Calculated properties

Within HSE06, AgCuSiTe4Zn (Pc) is found to have a volume of 28.5 Å³/atom.
Cs3CuU4V4O24 (P1) was studied in r²SCAN, where its electronic permittivity by r2SCAN equals 4.10.
Cu4F5LiMg5O20S5 (P-1) was studied in r²SCAN, where its volume equals 11.6 Å³/atom.
Within r²SCAN, GaRh2Sc (Fm-3m) is found to have a density of 9.00 g/cm³, an energy above competing phases of -50 meV/atom, a cohesive energy of 5.47 eV/atom and a states at Fermi level of 0.13 per eV per atom.
Within r²SCAN, the (102) GeMoSc surface (Pnma) is found to have a surface energy of 2.08 J/m2.
Au6Hf11N6 (Pmmn) was studied in r²SCAN, where its shear modulus equals 90 GPa and its Young's modulus equals 234 GPa.
the (100) C4Hf3U surface (Cmmm) was studied in r²SCAN, where its surface energy equals 1.76 J/m2.
AgCuMgSiTe4 (Pc) was studied in DD-r2SCANH with spin-orbit coupling, where its excess of the least direct gap over the band gap by DD-r2SCANH equals 0.13 eV.
Within HSE06, AlInO3 (Pnma) is found to have a complexity factor of the electrons in HSE06 of 1, an electron mass in HSE06, in the lightest direction of 0.31 mₑ, an electron mass in HSE06, in the heaviest direction of 0.39 mₑ, a least vertical distance from the electrons' band to the next, near its edge, in HSE06 of 0.81 eV, an assured complexity factor of the electrons in HSE06 of 1 and an assured density-of-states mass of the electrons in HSE06 of 0.34 mₑ.
Within r²SCAN, GeLa3Ni7 (Pn-3m) (remark: the magnetic order is undecided) is found to have a largest atomic moment of 0.63 μB, a magnetisation of 0.05 T and a size of the spin polarisation at Fermi level of 2 %.
Within HSE06, BCaClN2Sr (Pnma) is found to have a calculated band gap of 4.20 eV.
Hf7O32WZr8 (I-42m) was studied in r²SCAN, where its shear modulus equals 67 GPa and its Young's modulus equals 180 GPa.
Within r²SCAN, YSnGe (Cmcm) is found to have a bulk modulus of 71 GPa.
As8Au2CuLa4 (Cm) was studied in r²SCAN, where its formation energy equals -0.98 eV/atom.
The (42-1) surface of Zr5Al13Ge2 (C2/m) was studied in r²SCAN, where its work function equals 4.03 eV.
Ba6Hf3S13 (P2) was studied in HSE06, where its calculated band gap equals 1.04 eV.